Computed values

Calculations on BaSn4Te5 in Immm, no. 71 with r²SCAN+rVV10 yield a principal component of the electric field gradient at the barium site of -8.89 ×10²¹ V/m², a η of the EFG at Ba of 0.42, a size of the Ba NMR quadrupolar coupling C_Q of 50.7 MHz and a Ba NQR frequency ν_NQR (highest line) of 26.1 MHz.
Calculations on ordered ScTe0.25Se0.75 in Pmmm, no. 47 with r²SCAN yield a principal component of the electric field gradient at the tellurium site of -4.19 ×10²¹ V/m² and a η of the EFG at Te of 0.93.
Calculations on RbAuSe2S in C2/c, no. 15 with r²SCAN+rVV10 yield a principal component of the electric field gradient at the rubidium site of 2.74 ×10²¹ V/m², a η of the EFG at Rb of 0.58, a size of the Rb NMR quadrupolar coupling C_Q of 8.83 MHz, a Rb NQR frequency ν_NQR (highest line) of 4.66 MHz, a principal component of the electric field gradient at the selenium site of 52.5 ×10²¹ V/m² and a η of the EFG at Se of 0.68.
With r²SCAN, we obtain for In2TeO6 (indium tellurate) in P4_2/mnm, no. 136 a principal component of the electric field gradient at the indium site of 4.82 ×10²¹ V/m², a η of the EFG at In of 0.12, a size of the In NMR quadrupolar coupling C_Q of 90.0 MHz, an In NQR frequency ν_NQR (highest line) of 15.0 MHz, a principal component of the electric field gradient at the tellurium site of -2.24 ×10²¹ V/m² and a η of the EFG at Te of 0.13.
Calculations on Sc2HfS5 in Cmcm, no. 63 with r²SCAN yield a principal component of the electric field gradient at the scandium site of -0.40 ×10²¹ V/m², a η of the EFG at Sc of 0.52, a size of the Sc NMR quadrupolar coupling C_Q of 2.13 MHz, a Sc NQR frequency ν_NQR (highest line) of 0.443 MHz, a principal component of the electric field gradient at the hafnium site of 12.9 ×10²¹ V/m² and a η of the EFG at Hf of 0.67.
With r²SCAN, we obtain for Pd4Pt5Cu in P4/mmm, no. 123 a principal component of the electric field gradient at the copper site of -0.71 ×10²¹ V/m², a η of the EFG at Cu of 0.00, a size of the Cu NMR quadrupolar coupling C_Q of 3.80 MHz and a Cu NQR frequency ν_NQR (highest line) of 1.90 MHz.
Calculations on Ba2SbCl in Pnma with r²SCAN+rVV10 yield a principal component of the electric field gradient at the antimony site of -3.99 ×10²¹ V/m², a η of the EFG at Sb of 0.78, a size of the Sb NMR quadrupolar coupling C_Q of 52.3 MHz, a Sb NQR frequency ν_NQR (highest line) of 14.4 MHz, a principal component of the electric field gradient at the chlorine site of -1.30 ×10²¹ V/m² and a η of the EFG at Cl of 0.52.
Calculations on Rb2TlMn2Cl7 in I4/mmm, no. 139 with r²SCAN+U+rVV10 yield a principal component of the electric field gradient at the rubidium site of -1.32 ×10²¹ V/m², a η of the EFG at Rb of 0.00, a size of the Rb NMR quadrupolar coupling C_Q of 4.27 MHz, a Rb NQR frequency ν_NQR (highest line) of 2.14 MHz, a principal component of the electric field gradient at the thallium site of 0.55 ×10²¹ V/m² and a η of the EFG at Tl of 0.00.
Calculations on LaRu4Ge6 in I-42m, no. 121 with r²SCAN yield a principal component of the electric field gradient at the lanthanum site of 14.1 ×10²¹ V/m², a η of the EFG at La of 0.00, a size of the La NMR quadrupolar coupling C_Q of 70.2 MHz, a La NQR frequency ν_NQR (highest line) of 15.0 MHz, a principal component of the electric field gradient at the ruthenium site of 5.16 ×10²¹ V/m² and a η of the EFG at Ru of 0.87.
With r²SCAN+rVV10, we obtain for Bi3AsTe3 in P2_1/m, no. 11 a principal component of the electric field gradient at the arsenic site of 3.55 ×10²¹ V/m², a η of the EFG at As of 0.79, a size of the As NMR quadrupolar coupling C_Q of 26.7 MHz and an As NQR frequency ν_NQR (highest line) of 14.7 MHz.
Calculations on Na3Ag3CdCl8 in R-3m, no. 166 with r²SCAN yield a principal component of the electric field gradient at the cadmium site of 0.126 ×10²¹ V/m² and a η of the EFG at Cd of 0.06.
Calculations on YCu2B2C in I4/mmm, no. 139 with r²SCAN yield a principal component of the electric field gradient at the yttrium site of 5.42 ×10²¹ V/m², a η of the EFG at Y of 0.00, a principal component of the electric field gradient at the copper site of -0.29 ×10²¹ V/m², a η of the EFG at Cu of 0.00, a size of the Cu NMR quadrupolar coupling C_Q of 1.55 MHz and a Cu NQR frequency ν_NQR (highest line) of 0.773 MHz.
Calculations on Ca5Au2Sn in I4/mcm with r²SCAN yield a principal component of the electric field gradient at the tin site of 2.07 ×10²¹ V/m² and a η of the EFG at Sn of 0.00.
Calculations on K2Nd2PaSe6 in C2/m, no. 12 with r²SCAN+rVV10 yield a principal component of the electric field gradient at the potassium site of -1.04 ×10²¹ V/m², a η of the EFG at K of 0.13, a size of the K NMR quadrupolar coupling C_Q of 1.51 MHz and a K NQR frequency ν_NQR (highest line) of 0.757 MHz.
Calculations on Tl2NbSCl5 in I4mm, no. 107 with r²SCAN+rVV10 yield a principal component of the electric field gradient at the sulfur site of -7.82 ×10²¹ V/m², a η of the EFG at S of 0.00, a size of the S NMR quadrupolar coupling C_Q of 13.1 MHz and a S NQR frequency ν_NQR (highest line) of 6.56 MHz.
With r²SCAN+rVV10, we obtain for KHgNbBr6 in P-31c, no. 163 a principal component of the electric field gradient at the potassium site of 0.84 ×10²¹ V/m², a η of the EFG at K of 0.00, a size of the K NMR quadrupolar coupling C_Q of 1.22 MHz, a K NQR frequency ν_NQR (highest line) of 0.612 MHz, a principal component of the electric field gradient at the niobium site of 1.51 ×10²¹ V/m² and a η of the EFG at Nb of 0.00.